Computed values

r2SCAN gives selenium incorporated on the tellurium sublattice (SeTe) (site 1 of 2) in SnY4PTe2 (P2/m) (1 of 8 replaced) a substitution energy E_sub of -0.52 eV.
PBEsol predicts that Sn2Au3Sr (C2/m) has a volume of 22.5 Å3/atom.